Antisite Ga on the Zn sublattice adjacent to Mg on the Zn site in InGaZnO4 (P2/m) (Ga and Zn ordered in rows, charge +1, atom: Ga with 5 O at 1.86 to 2.25 Å, part of the defect) was studied in r2SCAN, where its ground-state partial charge on gallium from Bader analysis equals 1.93 e and its defect-induced change in the Bader charge on gallium equals 0.00 e.